Calculations on a pair made of substitutional tellurium on the arsenic site and a vacancy on the aluminum sublattice in zinc-blende aluminum arsenide (in its lowest form at each charge) with DD-r2SCAN (remark: not checked against measurements) yield a lowest principal value of the defect elastic dipole, q = -2, Fermi energy at the valence-band maximum (expansion positive) of -1.8 eV, an intermediate principal double-force moment of the defect (elastic dipole, positive = expansive), charge -2, Fermi level at the top of the valence band of 0.3 eV and a P1 in the -2 charge state for EF = Ev (elastic dipole principal values ordered P1 ≥ P2 ≥ P3, positive for dilatation of the crystal) of 0.3 eV.
Calculations on a pair made of substitutional beryllium on the aluminum site and substitutional titanium on the aluminum site in wurtzite aluminum nitride (P63mc) (in its lowest form at each charge) with r²SCAN (remark: not checked against measurements) yield an algebraically smallest eigenvalue of Pij, the elastic dipole tensor, in the 0 charge state (positive if the crystal expands) of -4.1 eV, a second-largest principal component of the elastic dipole tensor for charge state 0 (positive if the defect expands the lattice) of -1.6 eV and a largest principal value of the elastic dipole tensor in charge state 0 (positive for lattice expansion) of -0.9 eV.
With HSEsol, we obtain for a pair made of substitutional aluminum on the zinc site and substitutional copper on the zinc site in wurtzite zinc oxide (in its lowest form at each charge) (remark: not checked against measurements) a lowest principal value of the defect elastic dipole, q = +1, Fermi energy at the valence-band maximum (expansion positive) of -4.1 eV, an intermediate principal double-force moment of the defect (elastic dipole, positive = expansive), charge +1, Fermi level at the top of the valence band of -2.0 eV and a P1 in the +1 charge state for EF = Ev (elastic dipole principal values ordered P1 ≥ P2 ≥ P3, positive for dilatation of the crystal) of -0.1 eV.
Calculations on a pair made of substitutional iron on the gallium site and substitutional tin on the gallium site in β-gallium oxide (C2/m) (in its lowest form at each charge) with HSE06 (remark: the supercell may bias an open shell's anisotropy; not checked against measurements) yield a lowest principal value of the defect elastic dipole, q = +1, Fermi energy at the valence-band maximum (expansion positive) of 7.6 eV, an intermediate principal double-force moment of the defect (elastic dipole, positive = expansive), charge +1, Fermi level at the top of the valence band of 9.6 eV and a P1 in the +1 charge state for EF = Ev (elastic dipole principal values ordered P1 ≥ P2 ≥ P3, positive for dilatation of the crystal) of 10.3 eV.
Calculations on a pair made of substitutional magnesium on the silicon site and substitutional nitrogen on the oxygen site in quartz (silica) (P3221) (in its lowest form at each charge) with HSE06 (remark: the supercell may bias an open shell's anisotropy; not checked against measurements) yield a lowest principal value of the defect elastic dipole, q = +2, Fermi energy at the valence-band maximum (expansion positive) of -3.6 eV, an intermediate principal double-force moment of the defect (elastic dipole, positive = expansive), charge +2, Fermi level at the top of the valence band of 1.1 eV and a P1 in the +2 charge state for EF = Ev (elastic dipole principal values ordered P1 ≥ P2 ≥ P3, positive for dilatation of the crystal) of 7.4 eV.
Calculations on copper at an interstitial site in zinc-blende cadmium telluride (F-43m) (in the lowest form on its migration path) with PBEsol (remark: a rival form or path lies close; not checked against measurements) yield a lowest principal value of the defect elastic dipole, q = +1, Fermi energy at the valence-band maximum (expansion positive) of 2.4 eV, an intermediate principal double-force moment of the defect (elastic dipole, positive = expansive), charge +1, Fermi level at the top of the valence band of 2.4 eV and a P1 in the +1 charge state for EF = Ev (elastic dipole principal values ordered P1 ≥ P2 ≥ P3, positive for dilatation of the crystal) of 4.8 eV.
With HSE06, we obtain for Cd on Ga's site next to S on N's site in wurtzite GaN (P63mc) (in its lowest form at each charge) (remark: not checked against measurements) a lowest principal value of the defect elastic dipole, q = +1, Fermi energy at the valence-band maximum (expansion positive) of 22.6 eV, an intermediate principal double-force moment of the defect (elastic dipole, positive = expansive), charge +1, Fermi level at the top of the valence band of 25.3 eV and a P1 in the +1 charge state for EF = Ev (elastic dipole principal values ordered P1 ≥ P2 ≥ P3, positive for dilatation of the crystal) of 28.1 eV.
Calculations on F on O's site next to Ga on Al's site in θ-Al2O3 (C2/m) (in its lowest form at each charge) with HSE06 (remark: not checked against measurements) yield a lowest principal value of the defect elastic dipole, q = -1, Fermi energy at the valence-band maximum (expansion positive) of 6.5 eV, an intermediate principal double-force moment of the defect (elastic dipole, positive = expansive), charge -1, Fermi level at the top of the valence band of 9.2 eV and a P1 in the -1 charge state for EF = Ev (elastic dipole principal values ordered P1 ≥ P2 ≥ P3, positive for dilatation of the crystal) of 12.5 eV.
With HSE06, we obtain for F on O's site next to Sc on Hf's site in monoclinic HfO2 (P21/c) (in its lowest form at each charge) (remark: the supercell may bias an open shell's anisotropy; not checked against measurements) a lowest principal value of the defect elastic dipole, q = +1, Fermi energy at the valence-band maximum (expansion positive) of 0.2 eV, an intermediate principal double-force moment of the defect (elastic dipole, positive = expansive), charge +1, Fermi level at the top of the valence band of 1.0 eV and a P1 in the +1 charge state for EF = Ev (elastic dipole principal values ordered P1 ≥ P2 ≥ P3, positive for dilatation of the crystal) of 1.8 eV.
With r²SCAN, we obtain for a pair made of substitutional iron on the indium site and a vacancy on the indium sublattice in zinc-blende indium phosphide (F-43m) (in the lowest form on its migration path) (remark: a rival form or path lies close; this method missed its lab check) a lowest principal value of the defect elastic dipole, q = -3, Fermi energy at the valence-band maximum (expansion positive) of -13.4 eV, an intermediate principal double-force moment of the defect (elastic dipole, positive = expansive), charge -3, Fermi level at the top of the valence band of -12.8 eV and a P1 in the -3 charge state for EF = Ev (elastic dipole principal values ordered P1 ≥ P2 ≥ P3, positive for dilatation of the crystal) of -12.6 eV.
With r²SCAN, we obtain for a pair made of substitutional niobium on the zirconium site and substitutional scandium on the zirconium site in monoclinic zirconia (in its lowest form at each charge) (remark: the supercell may bias an open shell's anisotropy; not checked against measurements) a lowest principal value of the defect elastic dipole, q = -1, Fermi energy at the valence-band maximum (expansion positive) of -5.9 eV, an intermediate principal double-force moment of the defect (elastic dipole, positive = expansive), charge -1, Fermi level at the top of the valence band of -3.3 eV and a P1 in the -1 charge state for EF = Ev (elastic dipole principal values ordered P1 ≥ P2 ≥ P3, positive for dilatation of the crystal) of 0.8 eV.
With HSE06, we obtain for a pair made of substitutional aluminum on the silicon site and substitutional fluorine on the oxygen site in zirconium silicate (ZrSiO4) (I41/amd) (in its lowest form at each charge) (remark: not checked against measurements) an algebraically smallest eigenvalue of Pij, the elastic dipole tensor, in the 0 charge state (positive if the crystal expands) of 2.0 eV, a second-largest principal component of the elastic dipole tensor for charge state 0 (positive if the defect expands the lattice) of 6.4 eV and a largest principal value of the elastic dipole tensor in charge state 0 (positive for lattice expansion) of 11.9 eV.
With RPBE, we obtain for the tantalum–vacancy pair in gold (Au) (Fm-3m) (in the lowest form on its migration path) (remark: the same calculation in PBEsol missed its lab check) a minimum principal component of the elastic dipole tensor (positive = expansive) of -6.2 eV, a middle principal value of the elastic dipole tensor Pij (positive = expands the crystal) of -5.6 eV and a maximum eigenvalue of the elastic dipole tensor Pij (positive = expansive) of -5.6 eV.
With HSE06, we obtain for substitutional ruthenium on the gallium site in zinc-blende gallium phosphide (F-43m) (in its lowest form at each charge) (remark: not checked against measurements) an algebraically smallest eigenvalue of Pij, the elastic dipole tensor, in the 0 charge state (positive if the crystal expands) of -4.9 eV, a second-largest principal component of the elastic dipole tensor for charge state 0 (positive if the defect expands the lattice) of -4.5 eV and a largest principal value of the elastic dipole tensor in charge state 0 (positive for lattice expansion) of 1.9 eV.
Calculations on a pair made of a substitutional magnesium atom and a substitutional oxygen atom in cubic diamond (carbon) (in its lowest form at each charge) with HSE06 yield a lowest principal value of the defect elastic dipole, q = -1, Fermi energy at the valence-band maximum (expansion positive) of 23.8 eV, an intermediate principal double-force moment of the defect (elastic dipole, positive = expansive), charge -1, Fermi level at the top of the valence band of 30.6 eV and a P1 in the -1 charge state for EF = Ev (elastic dipole principal values ordered P1 ≥ P2 ≥ P3, positive for dilatation of the crystal) of 53.0 eV.
Calculations on Si on As's site next to Si on B's site in cubic BAs (F-43m) (in its lowest form at each charge) with DD-r2SCAN (remark: not checked against measurements) yield an algebraically smallest eigenvalue of Pij, the elastic dipole tensor, in the 0 charge state (positive if the crystal expands) of 10.1 eV, a second-largest principal component of the elastic dipole tensor for charge state 0 (positive if the defect expands the lattice) of 10.1 eV and a largest principal value of the elastic dipole tensor in charge state 0 (positive for lattice expansion) of 11.3 eV.
Calculations on a pair made of a substitutional gold atom and lithium at an interstitial site in c-silicon (in its lowest form at each charge) with r²SCAN yield a lowest principal value of the defect elastic dipole, q = -1, Fermi energy at the valence-band maximum (expansion positive) of -0.3 eV, an intermediate principal double-force moment of the defect (elastic dipole, positive = expansive), charge -1, Fermi level at the top of the valence band of 7.3 eV and a P1 in the -1 charge state for EF = Ev (elastic dipole principal values ordered P1 ≥ P2 ≥ P3, positive for dilatation of the crystal) of 8.6 eV.
Calculations on a pair made of a substitutional aluminum atom and fluorine at an interstitial site in diamond-cubic germanium (Fd-3m) (in its lowest form at each charge) with r²SCAN yield an algebraically smallest eigenvalue of Pij, the elastic dipole tensor, in the 0 charge state (positive if the crystal expands) of 5.3 eV, a second-largest principal component of the elastic dipole tensor for charge state 0 (positive if the defect expands the lattice) of 5.4 eV and a largest principal value of the elastic dipole tensor in charge state 0 (positive for lattice expansion) of 13.5 eV.
Calculations on Al on Si's site next to Al on Si's site in 3C-SiC (F-43m) (in its lowest form at each charge) with HSE06 (remark: the pair may not be bound; not checked against measurements) yield a lowest principal value of the defect elastic dipole, q = -2, Fermi energy at the valence-band maximum (expansion positive) of 10.9 eV, an intermediate principal double-force moment of the defect (elastic dipole, positive = expansive), charge -2, Fermi level at the top of the valence band of 11.7 eV and a P1 in the -2 charge state for EF = Ev (elastic dipole principal values ordered P1 ≥ P2 ≥ P3, positive for dilatation of the crystal) of 12.0 eV.
Calculations on aluminum at an interstitial site in zinc-blende ZnS (in the lowest form on its migration path) with HSE06 (remark: a rival form or path lies close; not checked against measurements) yield a lowest principal value of the defect elastic dipole, q = +1, Fermi energy at the valence-band maximum (expansion positive) of 5.7 eV, an intermediate principal double-force moment of the defect (elastic dipole, positive = expansive), charge +1, Fermi level at the top of the valence band of 11.1 eV and a P1 in the +1 charge state for EF = Ev (elastic dipole principal values ordered P1 ≥ P2 ≥ P3, positive for dilatation of the crystal) of 11.1 eV.
With DD-r2SCAN, we obtain for a pair made of substitutional silicon on the hafnium site and substitutional tungsten on the hafnium site in ordered Hf0.5Zr0.5O2 (Pc) (an ordered alloy, in its lowest form at each charge) (remark: not checked against measurements) a lowest principal value of the defect elastic dipole, q = +2, Fermi energy at the valence-band maximum (expansion positive) of -20.6 eV, an intermediate principal double-force moment of the defect (elastic dipole, positive = expansive), charge +2, Fermi level at the top of the valence band of -8.1 eV and a P1 in the +2 charge state for EF = Ev (elastic dipole principal values ordered P1 ≥ P2 ≥ P3, positive for dilatation of the crystal) of 6.7 eV.
Calculations on a pair made of substitutional titanium on the calcium site and a vacancy on the calcium sublattice in fluorite calcium fluoride (in the lowest form on its migration path) with PBEsol (remark: a rival form or path lies close; not checked against measurements) yield an algebraically smallest eigenvalue of Pij, the elastic dipole tensor, in the 0 charge state (positive if the crystal expands) of 1.8 eV, a second-largest principal component of the elastic dipole tensor for charge state 0 (positive if the defect expands the lattice) of 3.3 eV and a largest principal value of the elastic dipole tensor in charge state 0 (positive for lattice expansion) of 6.9 eV.
Calculations on a pair made of substitutional fluorine on the oxygen site and substitutional indium on the tin site in cassiterite (tin dioxide) (in its lowest form at each charge) with HSEsol (remark: not checked against measurements) yield an algebraically smallest eigenvalue of Pij, the elastic dipole tensor, in the 0 charge state (positive if the crystal expands) of 2.4 eV, a second-largest principal component of the elastic dipole tensor for charge state 0 (positive if the defect expands the lattice) of 7.2 eV and a largest principal value of the elastic dipole tensor in charge state 0 (positive for lattice expansion) of 8.8 eV.
With HSE06, we obtain for a pair made of substitutional nitrogen on the oxygen site and substitutional zirconium on the indium site in bixbyite indium oxide (Ia-3) (in its lowest form at each charge) (remark: the pair may not be bound; not checked against measurements) a lowest principal value of the defect elastic dipole, q = +2, Fermi energy at the valence-band maximum (expansion positive) of 0.2 eV, an intermediate principal double-force moment of the defect (elastic dipole, positive = expansive), charge +2, Fermi level at the top of the valence band of 4.6 eV and a P1 in the +2 charge state for EF = Ev (elastic dipole principal values ordered P1 ≥ P2 ≥ P3, positive for dilatation of the crystal) of 8.8 eV.
With DD-r2SCAN, we obtain for a pair made of substitutional gallium on the germanium site and substitutional antimony on the germanium site in argutite (germanium dioxide) (in its lowest form at each charge) (remark: not checked against measurements) an algebraically smallest eigenvalue of Pij, the elastic dipole tensor, in the 0 charge state (positive if the crystal expands) of 12.2 eV, a second-largest principal component of the elastic dipole tensor for charge state 0 (positive if the defect expands the lattice) of 15.8 eV and a largest principal value of the elastic dipole tensor in charge state 0 (positive for lattice expansion) of 19.7 eV.
Calculations on a pair made of a vacancy on the gallium sublattice and hydrogen at an interstitial site in gallium antimonide-I (in its lowest form at each charge) with r²SCAN (remark: not checked against measurements) yield a lowest principal value of the defect elastic dipole, q = -2, Fermi energy at the valence-band maximum (expansion positive) of -5.0 eV, an intermediate principal double-force moment of the defect (elastic dipole, positive = expansive), charge -2, Fermi level at the top of the valence band of -3.5 eV and a P1 in the -2 charge state for EF = Ev (elastic dipole principal values ordered P1 ≥ P2 ≥ P3, positive for dilatation of the crystal) of -3.5 eV.
Calculations on a pair made of substitutional silicon on the lanthanum site and substitutional yttrium on the lanthanum site in A-type lanthanum oxide (in its lowest form at each charge) with DD-r2SCAN (remark: not checked against measurements) yield a lowest principal value of the defect elastic dipole, q = +1, Fermi energy at the valence-band maximum (expansion positive) of -20.3 eV, an intermediate principal double-force moment of the defect (elastic dipole, positive = expansive), charge +1, Fermi level at the top of the valence band of -18.2 eV and a P1 in the +1 charge state for EF = Ev (elastic dipole principal values ordered P1 ≥ P2 ≥ P3, positive for dilatation of the crystal) of 1.6 eV.
Calculations on substitutional calcium on the lanthanum site in rhombohedral lanthanum aluminate (in its lowest form at each charge) with DD-r2SCAN (remark: rough, as the host's stress is far from linear; the supercell may bias an open shell's anisotropy; not checked against measurements) yield an algebraically smallest eigenvalue of Pij, the elastic dipole tensor, in the 0 charge state (positive if the crystal expands) of -6.8 eV, a second-largest principal component of the elastic dipole tensor for charge state 0 (positive if the defect expands the lattice) of -0.8 eV and a largest principal value of the elastic dipole tensor in charge state 0 (positive for lattice expansion) of 1.0 eV.
Calculations on Na on Mg's site next to Sc on Mg's site in MgO (Fm-3m) (in its lowest form at each charge) with HSE06 (remark: not checked against measurements) yield an algebraically smallest eigenvalue of Pij, the elastic dipole tensor, in the 0 charge state (positive if the crystal expands) of 8.4 eV, a second-largest principal component of the elastic dipole tensor for charge state 0 (positive if the defect expands the lattice) of 8.6 eV and a largest principal value of the elastic dipole tensor in charge state 0 (positive for lattice expansion) of 9.1 eV.
Calculations on a pair made of substitutional sulfur on the arsenic site and a vacancy on the gallium sublattice in CuAu-type In0.5Ga0.5As (an ordered alloy, in its lowest form at each charge) with r²SCAN (remark: not checked against measurements) yield a lowest principal value of the defect elastic dipole, q = -2, Fermi energy at the valence-band maximum (expansion positive) of -8.4 eV, an intermediate principal double-force moment of the defect (elastic dipole, positive = expansive), charge -2, Fermi level at the top of the valence band of -6.2 eV and a P1 in the -2 charge state for EF = Ev (elastic dipole principal values ordered P1 ≥ P2 ≥ P3, positive for dilatation of the crystal) of -4.4 eV.
With DD-r2SCAN, we obtain for Hf on Si's site next to Si on N's site in beta-Si3N4 (P63/m) (in its lowest form at each charge) (remark: the supercell may bias an open shell's anisotropy; not checked against measurements) an algebraically smallest eigenvalue of Pij, the elastic dipole tensor, in the 0 charge state (positive if the crystal expands) of 15.7 eV, a second-largest principal component of the elastic dipole tensor for charge state 0 (positive if the defect expands the lattice) of 19.1 eV and a largest principal value of the elastic dipole tensor in charge state 0 (positive for lattice expansion) of 37.0 eV.
Calculations on Li on Be's site next to a vacancy of Be in wurtzite BeO (P63mc) (in its lowest form at each charge) with HSE06 (remark: not checked against measurements) yield a lowest principal value of the defect elastic dipole, q = -1, Fermi energy at the valence-band maximum (expansion positive) of 4.2 eV, an intermediate principal double-force moment of the defect (elastic dipole, positive = expansive), charge -1, Fermi level at the top of the valence band of 12.6 eV and a P1 in the -1 charge state for EF = Ev (elastic dipole principal values ordered P1 ≥ P2 ≥ P3, positive for dilatation of the crystal) of 17.1 eV.